DFT results

We ran HSE06 on r2SCAN geometries on an O atom (bonded to 2 Ga and 1 Zn at 1.84 to 1.97 Å) (the higher in coupling of 2 such) in a-Ga-Zn-O (cation ratio Ga:Zn = 1:1) (pristine, quenched model 5) (remark: such values missed their lab check; a learned potential made the glass) and found that its oxygen-17 quadrupolar coupling C_Q is 5.09 MHz.
When an O atom (neighbours Ga at 1.82 Å (which has 4 O), Ga at 1.87 Å (4 O), In at 2.24 Å (6 O); 2.72 Å from the defect) at an O vacancy holding one H (charge +1; as H on metal; the missing O was bonded to 2 Ga and 1 Zn; nearest metals Ga at 1.6 Å, Zn at 2.6 Å, Ga at 2.7 Å, Ga at 2.9 Å and Ga at 3.1 Å) in amorphous In-Ga-Zn oxide (In:Ga:Zn = 1:2:1) is calculated with HSE06 on r2SCAN geometries (remark: such values missed their lab check; a learned potential made the glass), the oxygen-17 quadrupolar coupling C_Q is 5.56 MHz and the asymmetry η_Q of the quadrupole coupling tensor is 0.48.
When an O atom (bonded to 1 Ga and 2 Zn at 1.81 to 1.95 Å) in a-Ga-Zn-O (cation ratio Ga:Zn = 1:2) (pristine, quenched model 5) is calculated with r²SCAN (remark: such values missed their lab check; a learned potential made the glass), the oxygen-17 quadrupolar coupling C_Q is 4.35 MHz and the asymmetry η_Q of the quadrupole coupling tensor is 0.16.
When an O atom (bonded to 2 In and 2 Ga; 3.30 Å from the defect) at interstitial H (charge -1; as a hydroxyl; nearest metals Zn at 2.4 Å, In at 2.5 Å, In at 2.5 Å, Ga at 2.7 Å and Ga at 2.7 Å) in amorphous In-Ga-Zn oxide (In:Ga:Zn = 2:3:1) is calculated with r²SCAN (remark: such values missed their lab check; a learned potential made the glass; metals trap two of the electrons, and in HSE06 such forms are almost never as stable as charge +1), the oxygen-17 quadrupolar coupling C_Q is 2.36 MHz and the asymmetry η_Q of the quadrupole coupling tensor is 0.87.
We ran r²SCAN on an O atom (bonded to 3 Ga; 3.04 Å from the defect) at an O vacancy (charge 0; the missing O was bonded to 3 Ga; nearest metals Ga at 1.5 Å, Ga at 1.8 Å, Ga at 2.4 Å, Zn at 3.2 Å and Ga at 3.5 Å) in a-Ga-Zn-O (cation ratio Ga:Zn = 5:1) (remark: such values missed their lab check; a learned potential made the glass) and found that its oxygen-17 quadrupolar coupling C_Q is 5.52 MHz and its asymmetry η_Q of the quadrupole coupling tensor is 0.27.
We ran HSE06 on r2SCAN geometries on an O atom (bonded to 3 In and 1 Zn; to 2 In and 1 Zn without the defect; 3.18 Å from the defect) at interstitial H (charge -1; as a hydroxyl; nearest metals Zn at 2.5 Å, In at 2.7 Å, In at 2.9 Å, In at 2.9 Å and In at 3.1 Å) in amorphous In-Zn oxide (In:Zn = 5:1) (remark: such values missed their lab check; a learned potential made the glass; it may ionize in a larger cell; metals trap two of the electrons, and in HSE06 such forms are almost never as stable as charge +1; includes a lasting rearrangement of the glass) and found that its oxygen-17 quadrupolar coupling C_Q is 3.31 MHz.
When an O atom (bonded to 1 In and 3 Ga; 3.03 Å from the defect) at an O vacancy holding one H (charge +1; as H on metal; the missing O was bonded to 1 In and 2 Ga; nearest metals Ga at 2.1 Å, In at 2.5 Å, Ga at 2.6 Å, Ga at 3.2 Å and Ga at 3.4 Å) in a-InGaZnO (In:Ga:Zn = 1:4:1) is calculated with HSE06 on r2SCAN geometries (remark: such values missed their lab check; a learned potential made the glass), the oxygen-17 quadrupolar coupling C_Q is 2.63 MHz.
When an O atom (bonded to 2 In and 1 Zn; to 2 In and 2 Zn without the defect; 2.39 Å from the defect) at an O vacancy with one H 4.2 Å away (charge -1; as H on metal; the missing O was bonded to 2 In and 1 Zn; the metals nearest to the vacant site are In at 1.6 Å, In at 1.8 Å, Zn at 2.2 Å, Zn at 2.6 Å and In at 3.4 Å) in InGaZnO4 in a low-density amorphous state at 5.24 g/cm³ is calculated with LAK on r2SCAN geometries (remark: such values missed their lab check; a learned potential made the glass; metals trap two of the electrons, and in HSE06 such forms are almost never as stable as charge +1), the oxygen-17 quadrupolar coupling C_Q is 3.32 MHz.
We ran LAK on r2SCAN geometries on an O atom (bonded to 3 Ga; 3.10 Å from the defect) at an O vacancy (charge +2; the missing O was bonded to 3 Ga; nearest metals Ga at 2.2 Å, Ga at 2.5 Å, Ga at 2.5 Å, Ga at 3.0 Å and Ga at 3.6 Å) in amorphous Ga2O3 (a-Ga2O3) (remark: such values missed their lab check; a learned potential made the glass) and found that its oxygen-17 quadrupolar coupling C_Q is 4.20 MHz.
We ran LAK on r2SCAN geometries on an O atom (bonded to 2 In, 1 Ga and 1 Zn; to 2 In and 2 Zn without the defect; 2.61 Å from the defect) at an O vacancy holding one H (charge -1; as H on metal; the missing O was bonded to 2 In and 2 Zn; nearest metals In at 1.6 Å, In at 2.0 Å, Zn at 2.1 Å, Zn at 3.2 Å and Zn at 3.5 Å) in a-InGaZnO (In:Ga:Zn = 5:1:3) (remark: such values missed their lab check; a learned potential made the glass; metals trap two of the electrons, and in HSE06 such forms are almost never as stable as charge +1) and found that its oxygen-17 quadrupolar coupling C_Q is -1.46 MHz.
We ran r²SCAN on an O atom (bonded to 1 In and 3 Zn; 2.87 Å from the defect) at an O vacancy with one H 3.4 Å away (charge -1; as H on metal; the missing O was bonded to 3 In and 1 Zn; the metals nearest to the vacant site are In at 1.7 Å, Zn at 2.0 Å, Zn at 2.2 Å, Zn at 2.7 Å and Zn at 3.0 Å) in a-In-Zn-O (cation ratio In:Zn = 1:3) (remark: such values missed their lab check; a learned potential made the glass; it may ionize in a larger cell; metals trap two of the electrons, and in HSE06 such forms are almost never as stable as charge +1) and found that its oxygen-17 quadrupolar coupling C_Q is 0.81 MHz and its asymmetry η_Q of the quadrupole coupling tensor is 0.52.
When an O atom (bonded to 4 Zn; 3.17 Å from the defect) at an O vacancy holding one H (charge +1; as H on metal; the missing O was bonded to 4 Zn; nearest metals Zn at 1.6 Å, Zn at 2.0 Å, Zn at 2.1 Å, Zn at 2.9 Å and Zn at 3.5 Å) in a-Ga-Zn-O (cation ratio Ga:Zn = 1:5) is calculated with HSE06 on r2SCAN geometries (remark: such values missed their lab check; a learned potential made the glass), the oxygen-17 quadrupolar coupling C_Q is -2.83 MHz.